Simulation summary

r2SCAN gives TaCo intermetallic (#11) a DOS near EF (about ±0.4 eV) of 0.554 states/eV per atom.
r2SCAN gives CsKTeCl4I2 (#119) an optical transition energy (median) of 4.961 eV and a ΔE_mix vs. I4/mmm Cs2TeCl4I2 and I4/mmm K2TeCl4I2 of 4.668 meV/atom.
HSE06 predicts that Ta substituting for Fe in FeSi (Pm-3m) (1 in 16) has a DOS near EF (about ±0.4 eV) of 0.174 states/eV per atom.
SevenNet-l3i5+D3(BJ) (machine-learned potential) predicts that Cs10AgAuO4Te2 (#139) has a formation enthalpy of -1.0 eV atom⁻¹.
r²SCAN+SOC predicts that Pb substituting for In (4-fold site) in Sr2Zn4In3Ge (C222) (1 in 9) (remark: doubtful: it includes the strain energy of another functional's geometry) has a substitutional energy of 0.2 eV.
PBEsol predicts that the (010) facet of Pd2Cu2Sn intermetallic (#12) (8.0 Å slab) has a DOS near EF (about ±0.2 eV) of 0.458 states/eV per atom.
r2SCAN predicts that the (110) surface of SrLa4Se5 (I4/mmm) (12.1 Å film) has a DOS near EF (about ±0.2 eV) of 0.551 states/eV per atom.
r²SCAN+rVV10 gives Ni substituting for Ga in Ga2Te5 (I4/m) (1 in 8) a M_tot per cell of 3 μ_B and a maximum spin magnetic moment on a single atom of 1.293 μ_B.
PBEsol gives W3Pd (Pm-3n) a bulk elastic modulus of 300 GPa.
r2SCAN predicts that V4O2H7F (#1) (remark: doubtful) has an electron effective mass m* of 1.31 m₀.
HISS predicts that MnCu3Al4 intermetallic (#123) has a magnetization M of 0.4 μB per atom.
r2SCAN gives Sb substituting for Sn in SnGe6Si (Pm) (1 in 4) a cell parameter a of 7.103 Å, a unit-cell edge length b of 4.088 Å, a unit-cell edge length c of 7.045 Å, a ⟨dNN⟩ (dopant site, 4-fold coordination) of 2.631 Å and a lattice volume change on a per-atom basis of 0.893 %.
r²SCAN+D3(BJ) gives an atomically thin sheet of tantalum telluride (Ta2Te3) (#12) (2-layer-thick film) an energy of cleavage of 0.5 J m⁻².
r²SCAN+rVV10 gives a neutral native Rb interstitial (Rb_i) in rubidium manganese iodide (Rb2MnI6) (#225) (supercell size: 36 atoms, reference: pure elements) (remark: doubtful: it includes the strain energy of another functional's geometry) a formation energy E_f of -2.6 eV.
HSE06 gives the (0001) facet of Fe2Ni7 intermetallic (#162) (6.0 Å slab) a calculated bandgap energy of 0.0 eV.
rVV10 predicts that In2Sb4Se4Te5 (#8) has a calculated bandgap energy of 0.0 eV.
PBEsol gives In substituting for Al in CuGa4Al (I4/mcm) (1 in 4) a DOS near EF (about ±0.4 eV) of 0.316 states/eV per atom.
PET-OMat-S (machine-learned potential) gives Ag replacing Ir (Ag_Ir) in Ir2ZnAl intermetallic (#123) (1-in-16 replacement) a substitutional energy of 0.8 eV.
HISS predicts that gallium selenide (GaSe2) (#2) has a calculated bandgap energy of 1.7 eV.
r2SCAN gives a neutral Al vacancy in TiNbCo5Al (P4/mmm) (32-atom cell) an avg. 1NN radial relaxation around the defect (+ outward, − inward) of -0.053 Å and a max. displacement of host atoms of 0.186 Å.
MACE-MPA-0 (machine-learned potential) predicts that Co3PdFe intermetallic (#63) has an average volume per atom of 12 Å³ per atom.
r²SCAN+rVV10 gives an atomically thin sheet of FGT (Fe3GeTe2) (#194) (2-layer-thick film) a magnetization M of 1.2 μB per atom.
PBEsol predicts that hafnium manganese oxide (HfMnO4) (#13) (remark: not the ground state; without LO-TO splitting) has an ω_max(Γ) of 749 1/cm.
N12 predicts that Pb replacing In (Pb_In) (site 2 of 2) in In3GaAs2Sb2 (#25) (1-in-12 replacement) (remark: doubtful: it includes the strain energy of another functional's geometry) has a substitutional energy of 0.9 eV.
PBEsol gives Zr replacing Hf (Zr_Hf) in SrHfIr2Al intermetallic (#119) (1-in-5 replacement) a substitutional energy of 0.1 eV.
HSE06 gives neutral interstitial O (O_i) in Hg2Zn4SeTe5 (#156) (supercell of 36 atoms) a calculated largest gap near EF of 0.801 eV and a calculated occupied-unoccupied gap of 0.801 eV.
LDA predicts that the (110) facet of indium tin selenide (InSn3Se4) (#123) (8.9 Å slab) (remark: doubtful: it includes the strain energy of another functional's geometry) has a surface energy of 0.4 J m⁻².
MACE-MPA-0 (machine-learned potential) gives HfPd2Au intermetallic (#123) a formation enthalpy of -0.7 eV atom⁻¹.
r2SCAN gives BaCu2P4 (Fddd) a cell parameter a of 5.436 Å, a unit-cell edge length b of 10.21 Å and a unit-cell edge length c of 18.95 Å.
r²SCAN+rVV10 predicts that Pt5Se6Te4 (#2) has a DOS near EF (about ±0.4 eV) of 0.295 states/eV per atom.
r²SCAN+D3(BJ)-ATM predicts that Bi replacing Ge (Bi_Ge) in calcium metagermanate perovskite (#62) (1-in-8 replacement) has a calculated largest gap near EF of 1.718 eV and a calculated occupied-unoccupied gap of 0.208 eV.
r2SCAN predicts that the (010) facet of YNiGa intermetallic (#62) (6.4 Å slab) has an E_vac − EF of 3.9 eV.